Li3Ge in Fm-3m, on the lattice of Li3Pb by r²SCAN+D3(BJ) → elastic tensor component C44 29.76 GPa, Poisson's ratio νH in the Hill approximation 0.112
BaAuBi in P6_3/mmc by MACE-MPA-0 (machine-learned potential) → elastic tensor component C44 19.71 GPa, Poisson's ratio νH in the Hill approximation 0.272, polycrystalline longitudinal elastic wave velocity vl 2.619 km s⁻¹, vt (polycrystal) 1.465 km s⁻¹, θD from elastic constants 150.8 K
LiAgTe in P4/nmm by MACE-MPA-0 (machine-learned potential) → elastic tensor component C44 12.79 GPa, ω_max(Γ) of the simulation cell 343.4 cm⁻¹, Poisson's ratio νH in the Hill approximation 0.340, polycrystalline longitudinal elastic wave velocity vl 3.186 km s⁻¹, vt (polycrystal) 1.567 km s⁻¹, θD from elastic constants 188.5 K
Al by SCAN → elastic tensor component C44 22.28 GPa, Poisson's ratio νH in the Hill approximation 0.371, polycrystalline longitudinal elastic wave velocity vl 6.229 km s⁻¹, vt (polycrystal) 2.819 km s⁻¹, θD from elastic constants 374.9 K [experimental value: C44 28 GPa (fcc), Poisson's ratio 0.34 (face-centered cubic), longitudinal speed of sound 6.42 km/s (approximate), transverse speed of sound 3.04 km/s (298 K), Debye temperature 390 K (fcc, calorimetric)]